Computed values

According to r2SCAN, Nb3C2 (P4/mbm) has an electronic DOS in a window of about ±0.2 eV centered on the Fermi energy of 0.438 states/eV per atom.

According to r2SCAN, AgAl<sub>3</sub>Mg<sub>4</sub> (#123) has a stiffness matrix element C33 of 103.1 GPa, a stiffness matrix element C44 of 35.66 GPa, a polycrystalline Poisson's ratio ν (Hill average) of 0.270, a speed of sound (longitudinal, polycrystalline) of 5.794 km/s, a transverse elastic wave velocity in the polycrystal of 3.255 km/s and a θ<sub>D</sub> from the mean sound velocity of 406.2 K.

According to HSE06+D3(BJ), HSScSe (#36) (remark: doubtful: the result may have an error that comes from the set-up or the analysis) has a strong optical absorption onset E<sub>onset</sub> at 10 μm⁻¹ of 3.081 eV, a 589 nm reflectivity of 18.67 %, a n at 589 nm of 2.522, an extinction coefficient κ (λ = 589 nm) of 0.000, a n at 193 nm of 1.749 and an extinction coefficient κ (λ = 193 nm) of 1.404.

According to PBEsol+D3(BJ), MgRbSb (#129) has a hole eff. mass (directional harmonic avg.) of 0.455 m0, a polycrystalline shear modulus in the Voigt-Reuss-Hill approximation of 13.17 GPa, a VRH Young's modulus of 34.02 GPa, a stiffness matrix element C11 of 58.90 GPa and a stiffness matrix element C12 of 8.25 GPa.

At the HSE06 level, anti-ThCr2Si2-type BiGd<sub>2</sub>O<sub>2</sub> ([100]–[001] shear strain: +4.5%) shows a magnetization M of 2.80 Bohr magnetons per atom.

At the MVS level, CdFO<sub>2</sub>P (#11) (remark: doubtful) shows a hole eff. mass (directional harmonic avg.) of 1.527 m0.

According to r2SCAN+rVV10, Co2Al3Ni3 (Pm) has an electronic DOS in a window of about ±0.2 eV centered on the Fermi energy of 0.515 states/eV per atom, a near-E<sub>F</sub> spin polarization of -26.41 % and a maximum local spin moment of 1.320 μ_B.

At the rev-vdW-DF2 level, Co<sub>4</sub>Fe<sub>2</sub>MnPt<sub>2</sub> (#156) (under biaxial strain of +2% in the (0001) plane) shows a magnetization M of 1.69 Bohr magnetons per atom.